Formula & Space group & Case & Functional & Remark & Result \\
\hline
second transition state in the aqueous cleavage of the Si-O bond of Si(OH)3-OPO(OH)2 (a cluster model of phosphosilicate glass) by HF2⁻ with NH4⁺ & - & 3 further explicit waters, etchant at 1 mol/L, its parts already together, associative path; at this point: Si-O breaks and H transfer & ωB97M-V/SMD//B3LYP-D4 & - & Wiberg bond order between the central Si and the leaving O 0.23; intrinsic atomic orbital partial charge on the central silicon atom 1.95 e; q$_{IAO}$(leaving O) -1.01 e \\
cubic aluminum (Al) & Fm$\bar{3}$m, no. 225 & Al-site Zr impurity at the edge dislocation (b = 1/2⟨110⟩), slip vector 1/2⟨110⟩ on (111), line sense along ⟨112⟩, one defect per 9.8 Å of dislocation length & DFT-PBEsol & the same calculation in r2SCAN missed its lab check & dislocation binding energy E$_{b}$ (E$_{b}$ > 0 means attraction) 0.22 eV \\
hexagonal Ti$_{2}$AlC & P6$_{3}$/mmc, no. 194 & substitutional Fe on the Ti site & DFT (r2SCAN) & - & QTAIM atomic charge q(Fe) 0.40 e; local magnetic moment on Fe 2.57 μ_B; relaxation volume ΔV$_{rel}$ -5.6 Å^3; minimum Fe-C distance 2.06 Å \\
SiH$_{2}$I$_{2}$(ads) → SiHI$_{2}$(ads) + H(ads) on Si-terminated tetragonal MoSi$_{2}$(112), N(CH$_{3}$)$_{2}$-precovered at 4.0 nm⁻² & - & in-plane cell area 1.24 nm² & r2SCAN+rVV10//rev-vdW-DF2 & the same calculation in rev-vdW-DF2 missed its lab check on clean surfaces' barriers & E$_{a}$ from the adsorbed reactant 0.97 eV; transition-state level on the energy profile, with the gas-phase reactant as zero 0.54 eV \\
clean GaAs(110) surface after uptake of 5.9 H atoms/nm² & - & surface area of 1.35 nm² per cell & r2SCAN+rVV10 & - & mean Bader charge before modification of surface Ga bonded to 1 H of the added atoms 0.68 e; average Bader charge on surface Ga atoms with 1 added H, after surface modification 0.88 e; mean d(Ga–As) of intact back bonds, pre-modification, surface Ga receiving 1 added H 2.416 Å; d$_{bb}$(Ga–As), mean over intact back bonds, after modification, surface Ga bonded to 1 added H 2.459 Å \\
an O vacancy with added S near the interface of amorphous SiO2 on amorphous InGaZnO4 & - & 1.3 Å into the amorphous InGaZnO4 from interface 1 & HISS & one site in one model; a lower structure may be missing; the passivant doesn't stay bonded at the defect; includes a wider rearrangement of the stack; an unsure charge correction; its depth differs with its charge; not checked against measurements & reaction energy for defect passivation referenced to orthorhombic S$_{8}$ (negative for exothermic), Fermi level at gap centre of amorphous InGaZnO$_{4}$ -3.01 eV; passivation energy, H$_{2}$S in and H$_{2}$ out, exothermic < 0, Fermi level at amorphous InGaZnO$_{4}$ mid-gap -2.51 eV \\
bixbyite indium(III) oxide & Ia$\bar{3}$, no. 206 & complex of substitutional Si on the In site and substitutional Al on the In site, charge +1, C1 symmetry, local vibrational mode: the highest of 8 found about its light atoms, mainly a stretch of O-Si & DFT (r2SCAN) & its lab check passed, but had no case like this; the structure may be metastable in r2SCAN; the defect has a further local mode, which wasn't calculated & ν$_{harm}$ 803 cm^-1; harmonic frequency with the defect's ²⁸Si replaced by ³⁰Si 791 cm^-1; ω$_{harm}$ (¹⁶O→¹⁸O, one O at 1.67 Å from defect Si) 791 cm^-1 \\
B at the Σ5 (210)[001] symmetric tilt grain boundary in fcc Au & - & one solute atom per 0.76 nm² & RPBE & only its sign in r2SCAN was checked against measurements & Δ(2γ_int) per solute atom in the Rice-Wang model, solute in the as-cleaved position (negative = embrittling) -0.15 eV \\